First-principles data

Within DFT-PBEsol, ordered Sr₂Sb₀.₅As₀.₅ (space group P4/mmm, no. 123) is found to have a volume of 36 Å^3/atom.
Within MACE-MPA-0 (machine-learned potential), MgPd₅As (space group P4/mmm, no. 123) is found to have a volume of 16 Å^3/atom.
In3Ga5P2As6 (space group R3m) (+2.4% shear strain between [1-100] and [0001]) was studied in DFT (r2SCAN) (remark: without LO-TO splitting), where its maximum zone-center phonon frequency (no LO-TO splitting) equals 363 cm-1.
Within MACE-MPA-0 (machine-learned potential), D022 NbAl₃ (remark: without LO-TO splitting) is found to have a maximum zone-center phonon frequency (no LO-TO splitting) of 363 cm-1.